DFT results

- non-crystalline Ga-Zn oxide of metal composition Ga:Zn = 1:1, Ga atom (bonded to 4 O at 1.84 to 1.86 Å), defect-free, quenched sample 6: r2SCAN meta-GGA (remark: such values missed their lab check; a learned potential made the glass) ⁷¹Ga NMR quadrupolar coupling parameter C_Q 13.1 MHz, quadrupolar asymmetry parameter ηQ 0.45
- amorphous phase of In-Ga-Zn-O with 1:4:1 cation stoichiometry, Ga atom (bonded to 4 O at 1.85 to 1.86 Å), defect-free, quenched sample 8: HSE06 on r2SCAN geometries (remark: such values missed their lab check; a learned potential made the glass) ⁷¹Ga NMR quadrupolar coupling parameter C_Q -12.2 MHz
- amorphous phase of In-Ga-Zn-O with 2:3:1 cation stoichiometry, Ga atom (bonded to 5 O; 3.91 Å from the defect) at an O vacancy holding two H (charge +2; as one H on metal and a hydroxyl; the missing O was bonded to 1 In, 2 Ga and 1 Zn; nearest metals Ga at 1.8 Å, Ga at 2.3 Å, In at 2.4 Å, Zn at 2.8 Å and Ga at 3.4 Å): LAK on r2SCAN geometries (remark: such values missed their lab check; a learned potential made the glass) ⁷¹Ga NMR quadrupolar coupling parameter C_Q -12.8 MHz
- non-crystalline In-Ga oxide of metal composition In:Ga = 1:2, Ga atom (bonded to 5 O; 3.92 Å from the defect) at an O vacancy (charge 0; the missing O was bonded to 2 In and 1 Ga; nearest metals In at 1.8 Å, Ga at 1.8 Å, In at 2.5 Å, Ga at 3.6 Å and Ga at 3.6 Å): r2SCAN meta-GGA (remark: such values missed their lab check; a learned potential made the glass) ⁷¹Ga NMR quadrupolar coupling parameter C_Q 16.6 MHz, quadrupolar asymmetry parameter ηQ 0.07
- amorphous Ga-Zn oxide (Ga:Zn = 2:1), Ga atom (neighbours O at 1.85, 1.86 and 1.91 Å; H at 1.54 Å; nearest metal Zn at 3.04 Å; 1.54 Å from the defect) at interstitial H (charge -1; as H on metal; nearest metals Ga at 1.5 Å, Zn at 2.2 Å, Ga at 2.7 Å, Ga at 3.2 Å and Zn at 3.7 Å): HSE06 on r2SCAN geometries (remark: such values missed their lab check; a learned potential made the glass; usually not the lowest form at this charge; the sign means little, as η is near 1) ⁷¹Ga NMR quadrupolar coupling parameter C_Q 27.1 MHz, quadrupolar asymmetry parameter ηQ 0.98
- amorphous Ga-Zn oxide (Ga:Zn = 5:1), Ga atom (bonded to 5 O; 3.38 Å from the defect) at an O vacancy (charge +2; the missing O was bonded to 2 Ga and 1 Zn; nearest metals Ga at 1.6 Å, Ga at 2.4 Å, Zn at 2.8 Å, Ga at 3.4 Å and Ga at 3.6 Å): r2SCAN meta-GGA (remark: such values missed their lab check; a learned potential made the glass) ⁷¹Ga NMR quadrupolar coupling parameter C_Q 5.6 MHz, quadrupolar asymmetry parameter ηQ 0.54
- amorphous phase of In-Ga-Zn-O with 1:3:6 cation stoichiometry, Ga atom (bonded to 4 O; 3.33 Å from the defect) at interstitial H (charge -1; as H on metal; nearest metals Zn at 1.6 Å, Zn at 1.7 Å, Zn at 2.8 Å, Zn at 2.8 Å and Ga at 2.9 Å): r2SCAN meta-GGA (remark: such values missed their lab check; a learned potential made the glass; usually not the lowest form at this charge; includes a lasting rearrangement of the glass) ⁷¹Ga NMR quadrupolar coupling parameter C_Q 18.6 MHz, quadrupolar asymmetry parameter ηQ 0.48
- non-crystalline In-Ga oxide of metal composition In:Ga = 1:1, Ga atom (neighbours O at 1.81, 1.86 and 1.91 Å; H at 1.54 Å; nearest metal Ga at 2.95 Å; 1.54 Å from the defect) at an O vacancy with one H 3.2 Å away (charge -1; as H on metal; the missing O was bonded to 1 In and 2 Ga; the metals nearest to the vacant site are In at 1.7 Å, Ga at 1.7 Å, Ga at 2.2 Å, Ga at 2.6 Å and Ga at 3.5 Å): r2SCAN meta-GGA (remark: such values missed their lab check; a learned potential made the glass; metals trap two of the electrons, and in HSE06 such forms are almost never as stable as charge +1; includes a lasting rearrangement of the glass) ⁷¹Ga NMR quadrupolar coupling parameter C_Q -23.6 MHz, quadrupolar asymmetry parameter ηQ 0.27